r2SCAN+rVV10 with independent particles and r2SCAN+rVV10's gap, where absorption reaches 1 per μm gives CuKTe (space group P6_3/mmc, No. 194) (gap: own, wavelength: 589, thickness: 500) an absorption onset (α = 1 μm⁻¹) of 1.17 eV.